DD-r2SCANH with spin-orbit coupling gives Cs2In2(Te4O10)(TeO3)2 [P-1, #2] a theoretical band gap of 5.6 eV.